Simulation summary

Formula; Symmetry; Functional; Result
C5H5AgClN3O3; P2_12_12, orthorhombic; r²SCAN+rVV10; "electron occupation of the 4d subshell per silver atom 9.9; VBM-referenced center of mass of the occupied Ag 4d partial DOS -1.63 eV; electron occupation of the 2p subshell per carbon atom 2.7; VBM-referenced center of mass of the occupied C 2p partial DOS -5.82 eV; electron occupation of the 2p subshell per oxygen atom 4.5; VBM-referenced center of mass of the occupied O 2p partial DOS -4.09 eV"
ordered AgSe0.5S0.5; Cm, monoclinic; r²SCAN; "electron occupation of the 4d subshell per silver atom 9.6; occupied Ag 4d band center relative to the Fermi level -4.21 eV; electron occupation of the 4p subshell per selenium atom 4.6; occupied Se 4p band center relative to the Fermi level -3.02 eV; electron occupation of the 3p subshell per sulfur atom 4.8; occupied S 3p band center relative to the Fermi level -3.13 eV"
Zr4As3P; P-3m1; r²SCAN; "electron occupation of the 4d subshell per zirconium atom 3.1; occupied Zr 4d band center relative to the Fermi level -3.07 eV; electron occupation of the 4s subshell per arsenic atom 1.5; occupied As 4s band center relative to the Fermi level -11.57 eV; electron occupation of the 4p subshell per arsenic atom 3.8; occupied As 4p band center relative to the Fermi level -3.62 eV"
FPbS; Cmce, orthorhombic; r²SCAN+rVV10; "electron occupation of the 6s subshell per lead atom 1.9; VBM-referenced center of mass of the occupied Pb 6s partial DOS -7.37 eV; electron occupation of the 6p subshell per lead atom 1.0; VBM-referenced center of mass of the occupied Pb 6p partial DOS -4.68 eV; electron occupation of the 3p subshell per sulfur atom 4.3; VBM-referenced center of mass of the occupied S 3p partial DOS -3.39 eV"
CmMnSbO; P4/nmm, tetragonal; r²SCAN; "electron occupation of the 5s subshell per antimony atom 1.6; VBM-referenced center of mass of the occupied Sb 5s partial DOS -9.57 eV; electron occupation of the 5p subshell per antimony atom 4.1; VBM-referenced center of mass of the occupied Sb 5p partial DOS -2.61 eV; electron occupation of the 2p subshell per oxygen atom 4.8; VBM-referenced center of mass of the occupied O 2p partial DOS -4.63 eV"
Hf3MnPt12; P4/mmm, tetragonal; r²SCAN; "electron occupation of the 5d subshell per hafnium atom 2.9; occupied Hf 5d band center relative to the Fermi level -3.98 eV; electron occupation of the 3d subshell per manganese atom 5.4; occupied Mn 3d band center relative to the Fermi level -2.91 eV; electron occupation of the 5d subshell per platinum atom 9.0; occupied Pt 5d band center relative to the Fermi level -3.64 eV"
Cu2F9K3Mg; Pmmm, orthorhombic; r²SCAN+U; "electron occupation of the 3p subshell per potassium atom 6.0; VBM-referenced center of mass of the occupied K 3p partial DOS -11.11 eV; electron occupation of the 3d subshell per copper atom 9.1; VBM-referenced center of mass of the occupied Cu 3d partial DOS -3.62 eV; electron occupation of the 2p subshell per fluorine atom 5.8; VBM-referenced center of mass of the occupied F 2p partial DOS -3.12 eV"
Ir2Mg8Ru; Immm, orthorhombic; r²SCAN; "electron occupation of the 4d subshell per ruthenium atom 8.3; occupied Ru 4d band center relative to the Fermi level -1.42 eV; electron occupation of the 5d subshell per iridium atom 8.8; occupied Ir 5d band center relative to the Fermi level -2.20 eV"